DFT results

MgHgZn3Te5 (space group Imm2) was studied in PBEsol, where its mean electron mass equals 0.07 electron masses. Within LDA, Cu2ZrSe2Te (space group Imm2) (remark: doubtful) is found to have a mean electron mass of 1.39 electron masses. Within HISS, Hf2PtS6 (space group C2/m) (at 6 GPa) (remark: doubtful) is found to have a mean electron mass of 0.39 electron masses. Within PBEsol, Pb3Hf2S7 (space group I4/mmm) is found to have a mean electron mass of 0.27 electron masses. cotunnite (PbCl2) (space group Pnma) was studied in GLLB-SC, where its mean electron mass equals 0.96 electron masses. Within PBEsol, Al5N3O3 (space group Pmm2) is found to have a mean electron mass of 0.52 electron masses. Within HSE06+D3, CH3F2NOS (space group P-1) (at 0.5 GPa) is found to have a mean electron mass of 0.95 electron masses. Na4CdAs2 (space group R-3m) (+2.4% biaxial strain in the (0001) plane) was studied in TASK, where its mean electron mass equals 0.26 electron masses. C4Cl6 (space group R-3m) (at 4.5 GPa) was studied in rVV10, where its mean electron mass equals 1.61 electron masses. Within HSE06+D3(BJ), C12H10Cl2ZnN2O4 (space group P-1) is found to have a mean electron mass of 2.39 electron masses. Within HSE06, NiZnC6N6 (space group Fm-3m) is found to have a mean electron mass of 3.24 electron masses. MgGeN2 (space group Cm) was studied in TASK, where its mean electron mass equals 0.26 electron masses. Within HSE06, Sb2O3 (space group P63mc) (at 8 GPa) is found to have a mean electron mass of 0.36 electron masses. Within rVV10, C5FeSe5 (space group C2/c) (-1% biaxial strain in the (100) plane) is found to have a mean electron mass of 2.49 electron masses. NaMoIn2F6 (space group Fm-3m) was studied in r2SCAN, where its mean electron mass equals 0.44 electron masses. Within r2SCAN+rVV10, alpha-PbO (+2.25% shear strain between [100] and [001]) is found to have a mean electron mass of 0.33 electron masses. Rb3TlNa2Li2Te4 (space group Fmm2) was studied in PBEsol (remark: doubtful), where its mean electron mass equals 0.47 electron masses. BaSrCa2Sb2O (space group I4mm) was studied in HSE06, where its mean electron mass equals 0.21 electron masses. Within LAK, post-perovskite MgGeO3 (space group Cmcm) (+1% biaxial strain in the (001) plane) is found to have a mean electron mass of 0.30 electron masses. Within r2SCAN+rVV10, C11H8BrN3O (space group P-1) (remark: doubtful) is found to have a mean electron mass of 3.31 electron masses. Within AM05, MnO2 (space group I4/m) (remark: not the ground state; doubtful) is found to have a mean electron mass of 2.75 electron masses. La2Zr2O7 pyrochlore was studied in r2SCAN, where its mean electron mass equals 1.09 electron masses. C6H12Te2 (space group P-1) was studied in rVV10, where its mean electron mass equals 1.67 electron masses. KAuCdSe2 (space group P2/c) was studied in mBEEF, where its mean electron mass equals 0.42 electron masses. Within rVV10, C5FeO5 (space group C2/c) (at 1.5 GPa) is found to have a mean electron mass of 4.42 electron masses. BeCuGaTe3 (space group Cc) was studied in PBEsol, where its mean electron mass equals 0.24 electron masses. Within r2SCAN, ordered Cd0.75Hg0.25S0.25Se0.75 (space group Pm) is found to have a mean electron mass of 0.07 electron masses. Within LAK, Sr3Hf2S7 (space group I4/mmm) (on the lattice of Ba3Hf2S7) is found to have a mean electron mass of 0.30 electron masses. Within PBEsol, β-NaFeO2-type ZnGeN2 (+1% uniaxial strain along [001]) is found to have a mean electron mass of 0.18 electron masses. Within LDA, C5F3BrOS (space group P21/c) is found to have a mean electron mass of 7.23 electron masses. Si (space group C2/m) (+1.2% biaxial strain in the (010) plane) was studied in rMS-RPBEl (remark: doubtful: the k-points may have missed a band edge, or a crossing of bands), where its mean electron mass equals 0.32 electron masses. Experimentally, unstrained Si (phase not stated) has an electron mass of 0.19 m_e (lowest value of the anisotropic mass). Li3SbS3 (space group R-3) (+2% biaxial strain in the (0001) plane) was studied in LDA, where its mean electron mass equals 0.89 electron masses.